Relaxed structures from a DFT study of an ordered alloy with Cr on 1 of 16 W sites in W (Im-3m); neutral W15Cr cell of symmetry Pm-3m, in tension along [100]

They can include metastable forms, forms that only their symmetry keeps from distorting, and reference structures, such as a clean host or a free molecule. Many lattices were held, and may come from another functional.

The crystal with its guest (W15Cr), relaxed in r2SCAN with the lattice free:
{"group": "Pm-3m", "cell": {"a": 6.301}, "sites": [["Cr", "1a", 0, 0, 0], ["W", "1b", 0.5, 0.5, 0.5], ["W", "3c", 0, 0.5, 0.5], ["W", "3d", 0, 0, 0.5], ["W", "8g", 0.2479, 0.2479, 0.2479]]}

The crystal with its guest (W15Cr), relaxed in r2SCAN with its tensile strain held at 1% and its other strains free:
{"group": "P4/mmm", "cell": {"a": 6.285, "c": 6.364}, "sites": [["Cr", "1a", 0, 0, 0], ["W", "1b", 0, 0, 0.5], ["W", "1c", 0.5, 0.5, 0], ["W", "1d", 0.5, 0.5, 0.5], ["W", "2e", 0, 0.5, 0.5], ["W", "2f", 0, 0.5, 0], ["W", "8r", 0.248, 0.248, 0.2479]]}

The crystal with its guest (W15Cr), relaxed in r2SCAN with its tensile strain held at 2.5% and its other strains free:
{"group": "P4/mmm", "cell": {"a": 6.259, "c": 6.459}, "sites": [["Cr", "1a", 0, 0, 0], ["W", "1b", 0, 0, 0.5], ["W", "1c", 0.5, 0.5, 0], ["W", "1d", 0.5, 0.5, 0.5], ["W", "2e", 0, 0.5, 0.5], ["W", "2f", 0, 0.5, 0], ["W", "8r", 0.2481, 0.2481, 0.2478]]}

The crystal with its guest (W15Cr), relaxed in r2SCAN with its tensile strain held at 5% and its other strains free:
{"group": "P4/mmm", "cell": {"a": 6.218, "c": 6.616}, "sites": [["Cr", "1a", 0, 0, 0], ["W", "1b", 0, 0, 0.5], ["W", "1c", 0.5, 0.5, 0], ["W", "1d", 0.5, 0.5, 0.5], ["W", "2e", 0, 0.5, 0.5], ["W", "2f", 0, 0.5, 0], ["W", "8r", 0.2481, 0.2481, 0.2477]]}

The crystal with its guest (W15Cr), relaxed in r2SCAN with its tensile strain held at 7.5% and its other strains free:
{"group": "P4/mmm", "cell": {"a": 6.179, "c": 6.774}, "sites": [["Cr", "1a", 0, 0, 0], ["W", "1b", 0, 0, 0.5], ["W", "1c", 0.5, 0.5, 0], ["W", "1d", 0.5, 0.5, 0.5], ["W", "2e", 0, 0.5, 0.5], ["W", "2f", 0, 0.5, 0], ["W", "8r", 0.2482, 0.2482, 0.2476]]}

The crystal with its guest (W15Cr), relaxed in r2SCAN with its tensile strain held at 10% and its other strains free:
{"group": "P4/mmm", "cell": {"a": 6.131, "c": 6.932}, "sites": [["Cr", "1a", 0, 0, 0], ["W", "1b", 0, 0, 0.5], ["W", "1c", 0.5, 0.5, 0], ["W", "1d", 0.5, 0.5, 0.5], ["W", "2e", 0, 0.5, 0.5], ["W", "2f", 0, 0.5, 0], ["W", "8r", 0.2482, 0.2482, 0.2473]]}

The crystal with its guest (W15Cr), relaxed in r2SCAN with its tensile strain held at 12.5% and its other strains free:
{"group": "P4/mmm", "cell": {"a": 6.079, "c": 7.089}, "sites": [["Cr", "1a", 0, 0, 0], ["W", "1b", 0, 0, 0.5], ["W", "1c", 0.5, 0.5, 0], ["W", "1d", 0.5, 0.5, 0.5], ["W", "2e", 0, 0.5, 0.5], ["W", "2f", 0, 0.5, 0], ["W", "8r", 0.2481, 0.2481, 0.2465]]}

The crystal with its guest (W15Cr), relaxed in r2SCAN with its tensile strain held at 17.5% and its other strains free:
{"group": "P4/mmm", "cell": {"a": 5.966, "c": 7.404}, "sites": [["Cr", "1a", 0, 0, 0], ["W", "1b", 0, 0, 0.5], ["W", "1c", 0.5, 0.5, 0], ["W", "1d", 0.5, 0.5, 0.5], ["W", "2e", 0, 0.5, 0.5], ["W", "2f", 0, 0.5, 0], ["W", "8r", 0.2479, 0.2479, 0.2415]]}

The crystal with its guest (W15Cr), relaxed in r2SCAN with its tensile strain held at 20% and its other strains free:
{"group": "P4/mmm", "cell": {"a": 5.901, "c": 7.562}, "sites": [["Cr", "1a", 0, 0, 0], ["W", "1b", 0, 0, 0.5], ["W", "1c", 0.5, 0.5, 0], ["W", "1d", 0.5, 0.5, 0.5], ["W", "2e", 0, 0.5, 0.5], ["W", "2f", 0, 0.5, 0], ["W", "8r", 0.2476, 0.2476, 0.239]]}

The crystal with its guest (W15Cr), relaxed in r2SCAN with its tensile strain held at 15% and its other strains free:
{"group": "P4/mmm", "cell": {"a": 6.022, "c": 7.247}, "sites": [["Cr", "1a", 0, 0, 0], ["W", "1b", 0, 0, 0.5], ["W", "1c", 0.5, 0.5, 0], ["W", "1d", 0.5, 0.5, 0.5], ["W", "2e", 0, 0.5, 0.5], ["W", "2f", 0, 0.5, 0], ["W", "8r", 0.248, 0.248, 0.2438]]}

The crystal with its guest (W15Cr), relaxed in PBEsol with the lattice free:
{"group": "Pm-3m", "cell": {"a": 6.275}, "sites": [["Cr", "1a", 0, 0, 0], ["W", "1b", 0.5, 0.5, 0.5], ["W", "3c", 0, 0.5, 0.5], ["W", "3d", 0, 0, 0.5], ["W", "8g", 0.2479, 0.2479, 0.2479]]}

The crystal with its guest (W15Cr), relaxed in PBEsol with its tensile strain held at 1% and its other strains free:
{"group": "P4/mmm", "cell": {"a": 6.257, "c": 6.337}, "sites": [["Cr", "1a", 0, 0, 0], ["W", "1b", 0, 0, 0.5], ["W", "1c", 0.5, 0.5, 0], ["W", "1d", 0.5, 0.5, 0.5], ["W", "2e", 0, 0.5, 0.5], ["W", "2f", 0, 0.5, 0], ["W", "8r", 0.248, 0.248, 0.2479]]}

The crystal with its guest (W15Cr), relaxed in PBEsol with its tensile strain held at 2.5% and its other strains free:
{"group": "P4/mmm", "cell": {"a": 6.23, "c": 6.431}, "sites": [["Cr", "1a", 0, 0, 0], ["W", "1b", 0, 0, 0.5], ["W", "1c", 0.5, 0.5, 0], ["W", "1d", 0.5, 0.5, 0.5], ["W", "2e", 0, 0.5, 0.5], ["W", "2f", 0, 0.5, 0], ["W", "8r", 0.2481, 0.2481, 0.2477]]}

The crystal with its guest (W15Cr), relaxed in PBEsol with its tensile strain held at 5% and its other strains free:
{"group": "P4/mmm", "cell": {"a": 6.188, "c": 6.588}, "sites": [["Cr", "1a", 0, 0, 0], ["W", "1b", 0, 0, 0.5], ["W", "1c", 0.5, 0.5, 0], ["W", "1d", 0.5, 0.5, 0.5], ["W", "2e", 0, 0.5, 0.5], ["W", "2f", 0, 0.5, 0], ["W", "8r", 0.2481, 0.2481, 0.2475]]}

The crystal with its guest (W15Cr), relaxed in PBEsol with its tensile strain held at 7.5% and its other strains free:
{"group": "P4/mmm", "cell": {"a": 6.146, "c": 6.745}, "sites": [["Cr", "1a", 0, 0, 0], ["W", "1b", 0, 0, 0.5], ["W", "1c", 0.5, 0.5, 0], ["W", "1d", 0.5, 0.5, 0.5], ["W", "2e", 0, 0.5, 0.5], ["W", "2f", 0, 0.5, 0], ["W", "8r", 0.2482, 0.2482, 0.2473]]}

The crystal with its guest (W15Cr), relaxed in PBEsol with its tensile strain held at 10% and its other strains free:
{"group": "P4/mmm", "cell": {"a": 6.099, "c": 6.902}, "sites": [["Cr", "1a", 0, 0, 0], ["W", "1b", 0, 0, 0.5], ["W", "1c", 0.5, 0.5, 0], ["W", "1d", 0.5, 0.5, 0.5], ["W", "2e", 0, 0.5, 0.5], ["W", "2f", 0, 0.5, 0], ["W", "8r", 0.2482, 0.2482, 0.2468]]}

The crystal with its guest (W15Cr), relaxed in PBEsol with its tensile strain held at 15% and its other strains free:
{"group": "P4/mmm", "cell": {"a": 5.985, "c": 7.216}, "sites": [["Cr", "1a", 0, 0, 0], ["W", "1b", 0, 0, 0.5], ["W", "1c", 0.5, 0.5, 0], ["W", "1d", 0.5, 0.5, 0.5], ["W", "2e", 0, 0.5, 0.5], ["W", "2f", 0, 0.5, 0], ["W", "8r", 0.248, 0.248, 0.2428]]}

The crystal with its guest (W15Cr), relaxed in PBEsol with its tensile strain held at 17.5% and its other strains free:
{"group": "P4/mmm", "cell": {"a": 5.925, "c": 7.373}, "sites": [["Cr", "1a", 0, 0, 0], ["W", "1b", 0, 0, 0.5], ["W", "1c", 0.5, 0.5, 0], ["W", "1d", 0.5, 0.5, 0.5], ["W", "2e", 0, 0.5, 0.5], ["W", "2f", 0, 0.5, 0], ["W", "8r", 0.2478, 0.2478, 0.2406]]}

The crystal with its guest (W15Cr), relaxed in PBEsol with its tensile strain held at 12.5% and its other strains free:
{"group": "P4/mmm", "cell": {"a": 6.042, "c": 7.059}, "sites": [["Cr", "1a", 0, 0, 0], ["W", "1b", 0, 0, 0.5], ["W", "1c", 0.5, 0.5, 0], ["W", "1d", 0.5, 0.5, 0.5], ["W", "2e", 0, 0.5, 0.5], ["W", "2f", 0, 0.5, 0], ["W", "8r", 0.2481, 0.2481, 0.2451]]}

The crystal with its guest (W15Cr), relaxed in RPBE with the lattice free:
{"group": "Pm-3m", "cell": {"a": 6.36}, "sites": [["Cr", "1a", 0, 0, 0], ["W", "1b", 0.5, 0.5, 0.5], ["W", "3c", 0, 0.5, 0.5], ["W", "3d", 0, 0, 0.5], ["W", "8g", 0.2481, 0.2481, 0.2481]]}

The crystal with its guest (W15Cr), relaxed in RPBE with its tensile strain held at 1% and its other strains free:
{"group": "P4/mmm", "cell": {"a": 6.342, "c": 6.424}, "sites": [["Cr", "1a", 0, 0, 0], ["W", "1b", 0, 0, 0.5], ["W", "1c", 0.5, 0.5, 0], ["W", "1d", 0.5, 0.5, 0.5], ["W", "2e", 0, 0.5, 0.5], ["W", "2f", 0, 0.5, 0], ["W", "8r", 0.2481, 0.2481, 0.248]]}

The crystal with its guest (W15Cr), relaxed in RPBE with its tensile strain held at 2.5% and its other strains free:
{"group": "P4/mmm", "cell": {"a": 6.316, "c": 6.519}, "sites": [["Cr", "1a", 0, 0, 0], ["W", "1b", 0, 0, 0.5], ["W", "1c", 0.5, 0.5, 0], ["W", "1d", 0.5, 0.5, 0.5], ["W", "2e", 0, 0.5, 0.5], ["W", "2f", 0, 0.5, 0], ["W", "8r", 0.2482, 0.2482, 0.248]]}

The crystal with its guest (W15Cr), relaxed in RPBE with its tensile strain held at 5% and its other strains free:
{"group": "P4/mmm", "cell": {"a": 6.273, "c": 6.678}, "sites": [["Cr", "1a", 0, 0, 0], ["W", "1b", 0, 0, 0.5], ["W", "1c", 0.5, 0.5, 0], ["W", "1d", 0.5, 0.5, 0.5], ["W", "2e", 0, 0.5, 0.5], ["W", "2f", 0, 0.5, 0], ["W", "8r", 0.2483, 0.2483, 0.2478]]}

The crystal with its guest (W15Cr), relaxed in RPBE with its tensile strain held at 7.5% and its other strains free:
{"group": "P4/mmm", "cell": {"a": 6.23, "c": 6.837}, "sites": [["Cr", "1a", 0, 0, 0], ["W", "1b", 0, 0, 0.5], ["W", "1c", 0.5, 0.5, 0], ["W", "1d", 0.5, 0.5, 0.5], ["W", "2e", 0, 0.5, 0.5], ["W", "2f", 0, 0.5, 0], ["W", "8r", 0.2483, 0.2483, 0.2477]]}

The crystal with its guest (W15Cr), relaxed in RPBE with its tensile strain held at 10% and its other strains free:
{"group": "P4/mmm", "cell": {"a": 6.183, "c": 6.996}, "sites": [["Cr", "1a", 0, 0, 0], ["W", "1b", 0, 0, 0.5], ["W", "1c", 0.5, 0.5, 0], ["W", "1d", 0.5, 0.5, 0.5], ["W", "2e", 0, 0.5, 0.5], ["W", "2f", 0, 0.5, 0], ["W", "8r", 0.2483, 0.2483, 0.2473]]}

The crystal with its guest (W15Cr), relaxed in RPBE with its tensile strain held at 15% and its other strains free:
{"group": "P4/mmm", "cell": {"a": 6.068, "c": 7.314}, "sites": [["Cr", "1a", 0, 0, 0], ["W", "1b", 0, 0, 0.5], ["W", "1c", 0.5, 0.5, 0], ["W", "1d", 0.5, 0.5, 0.5], ["W", "2e", 0, 0.5, 0.5], ["W", "2f", 0, 0.5, 0], ["W", "8r", 0.2482, 0.2482, 0.2439]]}

The crystal with its guest (W15Cr), relaxed in RPBE with its tensile strain held at 17.5% and its other strains free:
{"group": "P4/mmm", "cell": {"a": 6.011, "c": 7.473}, "sites": [["Cr", "1a", 0, 0, 0], ["W", "1b", 0, 0, 0.5], ["W", "1c", 0.5, 0.5, 0], ["W", "1d", 0.5, 0.5, 0.5], ["W", "2e", 0, 0.5, 0.5], ["W", "2f", 0, 0.5, 0], ["W", "8r", 0.2479, 0.2479, 0.2414]]}

The crystal with its guest (W15Cr), relaxed in RPBE with its tensile strain held at 12.5% and its other strains free:
{"group": "P4/mmm", "cell": {"a": 6.128, "c": 7.155}, "sites": [["Cr", "1a", 0, 0, 0], ["W", "1b", 0, 0, 0.5], ["W", "1c", 0.5, 0.5, 0], ["W", "1d", 0.5, 0.5, 0.5], ["W", "2e", 0, 0.5, 0.5], ["W", "2f", 0, 0.5, 0], ["W", "8r", 0.2483, 0.2483, 0.2459]]}
